Simulation summary

tantalum phosphide (I41md, tetragonal), freestanding 0.57 nm thick membrane with (001) surface orientation, made, 4-atomic-layer slab with different top and bottom surfaces, ordered adsorption of H at 9 atoms nm⁻² on the Ta-terminated top, at 300 K, in-plane transport along the better-conducting <100> direction, site-projected within atomic spheres / r2SCAN (remark: the relaxation wasn't fully converged; magnetic here, unlike the bulk, perhaps spuriously; functionals differ widely on its moments) / ballistic conductance projected onto the H adsorbate, normalized to the total 0.2 % / proportion of the total ballistic conductance G_bal in atomic plane 1 from the top (a plane of tantalum) 61.3 % / proportion of the total ballistic conductance G_bal in atomic plane 2 from the top (a plane of phosphorus) 3.7 % / proportion of the total ballistic conductance G_bal in atomic plane 3 from the top (a plane of tantalum) 24.4 % / proportion of the total ballistic conductance G_bal in atomic plane 4 from the top (a plane of phosphorus) 10.4 %
RhAl (Pm-3m), free-standing 5.05 nm thick (110) film, 24 atomic layers, 300 K, current along [001], by projection on atomic spheres / r2SCAN / fraction of the ballistic conductance carried by layer 7 from the top (Al/Rh) 3.8 % / fraction of the ballistic conductance carried by layer 8 from the top (Al/Rh) 4.0 % / fraction of the ballistic conductance carried by layer 9 from the top (Al/Rh) 3.8 % / fraction of the ballistic conductance carried by layer 10 from the top (Al/Rh) 3.9 % / fraction of the ballistic conductance carried by layer 11 from the top (Al/Rh) 3.9 % / fraction of the ballistic conductance carried by layer 12 from the top (Al/Rh) 3.9 %
molybdenum disilicide (I4/mmm, tetragonal), freestanding 1.19 nm thick membrane with (101) surface orientation, made, 12-atomic-layer slab, Si-terminated on both sides, unrelaxed spacing of 0.99 Å to the subsurface Mo layer, ordered Cl adlayer (7.4 atoms/nm²) on the top surface, T = 300 K, transport along [010], projected onto atomic spheres / r2SCAN (remark: the adsorbed atoms are so close that they probably repel and overlap) / ballistic conductance projected onto the Cl adsorbate, normalized to the total 0.2 % / proportion of the total ballistic conductance G_bal in atomic plane 1 from the top (a plane of silicon) 0.3 % / proportion of the total ballistic conductance G_bal in atomic plane 2 from the top (a plane of molybdenum) 6.6 % / proportion of the total ballistic conductance G_bal in atomic plane 3 from the top (a plane of silicon) 0.4 % / proportion of the total ballistic conductance G_bal in atomic plane 4 from the top (a plane of silicon) 0.4 % / proportion of the total ballistic conductance G_bal in atomic plane 5 from the top (a plane of molybdenum) 8.6 %
diplatinum silicide (I4/mmm, tetragonal), freestanding NW (wire axis ∥ [110], D = 0.65 nm), periodic Pt8Si4 cell of 12 atoms, current parallel to the wire at 300 K, weighted by atomic-sphere projections / r2SCAN (remark: partly reconstructed from the ideal cut; gapped, so only thermal carriers conduct and the value is very unsure) / ballistic conductance projected onto the under-coordinated atoms, normalised to the total 97.0 %
niobium phosphide (I41md, tetragonal), freestanding 0.66 nm thick membrane with (112) surface orientation, made, thickness: 6 atomic layers, non-equivalent faces, top termination: Nb, top-side adsorbate: H (ordered, 3.4 atoms/nm²), T = 300 K, J ∥ [1-10], projection: atomic spheres / r2SCAN (remark: very sensitive to the Fermi level) / ballistic conductance projected onto the H adsorbate, normalized to the total 0.1 % / proportion of the total ballistic conductance G_bal in atomic plane 1 from the top (a plane of niobium) 41.7 % / proportion of the total ballistic conductance G_bal in atomic plane 2 from the top (a plane of phosphorus) 2.4 % / proportion of the total ballistic conductance G_bal in atomic plane 3 from the top (a plane of niobium) 17.1 % / proportion of the total ballistic conductance G_bal in atomic plane 4 from the top (a plane of phosphorus) 0.9 % / proportion of the total ballistic conductance G_bal in atomic plane 5 from the top (a plane of niobium) 35.1 %
purple plague (Fm-3m, cubic), freestanding 3.12 nm thick membrane with (111) surface orientation, made, 27 atomic layers thick, Al surface and Au subsurface layers 0.87 Å apart on each side before relaxation, [10-1] transport at 300 K, resolved by projection onto atom-centered spheres / r2SCAN / proportion of the total ballistic conductance G_bal in atomic plane 7 from the top (a plane of aluminum) 2.1 % / proportion of the total ballistic conductance G_bal in atomic plane 8 from the top (a plane of gold) 6.5 % / proportion of the total ballistic conductance G_bal in atomic plane 9 from the top (a plane of aluminum) 1.9 % / proportion of the total ballistic conductance G_bal in atomic plane 10 from the top (a plane of aluminum) 1.9 % / proportion of the total ballistic conductance G_bal in atomic plane 11 from the top (a plane of gold) 6.3 % / proportion of the total ballistic conductance G_bal in atomic plane 12 from the top (a plane of aluminum) 1.9 %
rhodium (Fm-3m, cubic), freestanding 3.95 nm thick membrane with (111) surface orientation, made, 18-layer slab at 300 K, current in the [10-1] direction, from site projections within atomic spheres / r2SCAN (remark: magnetic here, unlike the bulk, perhaps spuriously; functionals differ widely on its moments) / layer-resolved ballistic conductance fraction (layer 7 from the top) 5.4 % / layer-resolved ballistic conductance fraction (layer 8 from the top) 5.4 % / layer-resolved ballistic conductance fraction (layer 9 from the top) 5.5 %
copper dialuminide (I4/mcm, tetragonal), freestanding 0.8 nm thick membrane with (100) surface orientation, made, [001] transport at 300 K, 8-atomic-layer slab with two Al-terminated surfaces, each cleaved 1.09 Å above the underlying Al layer, from projections onto atom-centered spheres / r2SCAN / proportion of the total ballistic conductance G_bal in atomic plane 7 from the top (a plane of aluminum) 10.3 % / proportion of the total ballistic conductance G_bal in atomic plane 8 from the top (a plane of aluminum) 8.1 %
ScAl (Pm-3m), free-standing 0.49 nm thick (111) film, 5 atomic layers, both faces Al-terminated, 300 K, current along [10-1], by projection on atomic spheres / r2SCAN (remark: partly reconstructed from the ideal cut; magnetic here, unlike the bulk, perhaps spuriously; functionals differ widely on its moments) / proportion of the total ballistic conductance G_bal in atomic plane 1 from the top (a plane of aluminum) 6.7 % / proportion of the total ballistic conductance G_bal in atomic plane 2 from the top (a plane of scandium) 41.6 % / proportion of the total ballistic conductance G_bal in atomic plane 3 from the top (a plane of aluminum) 3.4 %
titanium disilicide (Cmcm, orthorhombic), freestanding 1.82 nm thick membrane with (110) surface orientation, made, [001] transport at 300 K, 32-atomic-layer slab with two Si-terminated surfaces, each cleaved 0.40 Å above the underlying Si layer, from projections onto atom-centered spheres / r2SCAN / proportion of the total ballistic conductance G_bal in atomic plane 7 from the top (a plane of silicon) 0.6 % / proportion of the total ballistic conductance G_bal in atomic plane 8 from the top (a plane of silicon) 0.4 % / proportion of the total ballistic conductance G_bal in atomic plane 9 from the top (a plane of silicon) 0.9 % / proportion of the total ballistic conductance G_bal in atomic plane 10 from the top (a plane of titanium) 6.4 % / proportion of the total ballistic conductance G_bal in atomic plane 11 from the top (a plane of titanium) 5.6 % / proportion of the total ballistic conductance G_bal in atomic plane 12 from the top (a plane of silicon) 0.6 %
titanium (P63/mmc, hexagonal), freestanding 3.94 nm thick membrane with (0001) surface orientation, made, 17-layer slab at 300 K, current in the [11-20] direction, from site projections within atomic spheres / r2SCAN (remark: magnetic here, unlike the bulk, perhaps spuriously; functionals differ widely on its moments) / layer-resolved ballistic conductance fraction (layer 13 from the top) 6.2 % / layer-resolved ballistic conductance fraction (layer 14 from the top) 5.6 % / layer-resolved ballistic conductance fraction (layer 15 from the top) 5.9 % / layer-resolved ballistic conductance fraction (layer 16 from the top) 5.4 % / layer-resolved ballistic conductance fraction (layer 17 from the top) 5.5 %
titanium nitride (Fm-3m, cubic), freestanding 1.06 nm thick membrane with (100) surface orientation, made, 5-atomic-layer slab, ordered H adsorption on the top side at 5.6 × 10¹⁴ atoms/cm², conduction along [011] at 300 K, site-projected within atomic spheres / r2SCAN (remark: the adsorbed layer is unstable against desorbing as molecules) / ballistic conductance projected onto the H adsorbate, normalized to the total 0.0 % / fraction of the ballistic conductance carried by layer 1 from the top (Ti/N) 14.8 % / fraction of the ballistic conductance carried by layer 2 from the top (Ti/N) 19.9 % / fraction of the ballistic conductance carried by layer 3 from the top (Ti/N) 20.9 % / fraction of the ballistic conductance carried by layer 4 from the top (Ti/N) 23.6 % / fraction of the ballistic conductance carried by layer 5 from the top (Ti/N) 20.8 %
Mo (Im-3m), free-standing 2.9 nm thick (110) film, 13 atomic layers, with 7.1 F atoms/nm² adsorbed in an ordered layer on the top face, 300 K, current along [1-1-1], by projection on atomic spheres / r2SCAN / ballistic conductance projected onto the F adsorbate, normalized to the total 0.4 % / layer-resolved ballistic conductance fraction (layer 1 from the top) 9.0 % / layer-resolved ballistic conductance fraction (layer 2 from the top) 6.1 % / layer-resolved ballistic conductance fraction (layer 3 from the top) 6.7 % / layer-resolved ballistic conductance fraction (layer 4 from the top) 6.9 % / layer-resolved ballistic conductance fraction (layer 5 from the top) 7.3 %
CoSi (P213), free-standing 3.07 nm thick (100) film, 56 atomic layers, both faces Co/Si-terminated and cut 1.32 Å above the next Co/Si layer, 300 K, current along the less conductive in-plane <100> axis, by projection on atomic spheres / r2SCAN (remark: magnetic here, unlike the bulk, perhaps spuriously; functionals differ widely on its moments) / proportion of the total ballistic conductance G_bal in atomic plane 31 from the top (a plane of cobalt) 1.7 % / proportion of the total ballistic conductance G_bal in atomic plane 32 from the top (a plane of silicon) 0.1 % / proportion of the total ballistic conductance G_bal in atomic plane 33 from the top (a plane of silicon) 0.1 % / proportion of the total ballistic conductance G_bal in atomic plane 34 from the top (a plane of cobalt) 1.7 % / proportion of the total ballistic conductance G_bal in atomic plane 35 from the top (a plane of cobalt) 1.8 % / proportion of the total ballistic conductance G_bal in atomic plane 36 from the top (a plane of silicon) 0.1 %
Os2Al3 (I4/mmm, tetragonal), freestanding 1.32 nm thick membrane with (110) surface orientation, made, 6-layer slab at 300 K, current in the [1-10] direction, from site projections within atomic spheres / r2SCAN / fraction of the ballistic conductance carried by layer 1 from the top (Al/Os) 27.7 % / fraction of the ballistic conductance carried by layer 2 from the top (Al/Os) 12.2 % / fraction of the ballistic conductance carried by layer 3 from the top (Al/Os) 10.1 %
Ni2Al3 (P-3m1, trigonal), freestanding 2.84 nm thick membrane with (10-10) surface orientation, made, 25 atomic layers thick, Al-terminated top and bottom, current in the [1-210] direction at 300 K, site-projected within atomic spheres / r2SCAN / proportion of the total ballistic conductance G_bal in atomic plane 13 from the top (a plane of aluminum) 0.6 %
vanadium disilicide (P6222, hexagonal), freestanding NW (wire axis ∥ [0001], D = 0.61 nm), periodic V5Si10 cell of 15 atoms, current parallel to the wire at 300 K, weighted by atomic-sphere projections / r2SCAN (remark: partly reconstructed from the ideal cut; magnetic here, unlike the bulk, perhaps spuriously; functionals differ widely on its moments; its moments gain little, and may vanish with more k-points) / ballistic conductance projected onto the under-coordinated atoms, normalised to the total 89.0 %